{"compound": "Co2Ni3", "space_group": "No. 12", "experimental value": "Co0.4Ni0.6 (alloy, Fm-3m): Young's modulus = 199.07 GPa (film, electrodeposited)", "method": "MEAM (force field)", "G_VRH [GPa]": 89.61, "Young's modulus E in the Hill approximation [GPa]": 233.7, "largest normal-mode wavenumber at the simulation cell's Brillouin-zone center [1/cm]": 309.0, "ν_VRH": 0.304, "polycrystalline longitudinal sound velocity [km s⁻¹]": 5.990, "S-wave velocity of the polycrystalline material [km s⁻¹]": 3.180}
{"compound": "CuBiS2", "space_group": "No. 166", "system": "(11-20) facet, slab thickness = 4.2 Å", "method": "DFT-r2SCAN", "CBM depth below vacuum [eV]": 3.10}
{"compound": "ordered HfS0.5Te1.5", "space_group": "No. 12", "method": "rVV10", "density of electronic states g(E) within roughly 0.4 eV on either side of the Fermi level [states/eV per atom]": 0.236}
{"compound": "Pt2B", "space_group": "No. 194", "system": "substitutional Te impurity at the B site, sublattice concentration 1/8", "method": "DFT-HSE06", "density of electronic states g(E) within roughly 0.4 eV on either side of the Fermi level [states/eV per atom]": 0.303}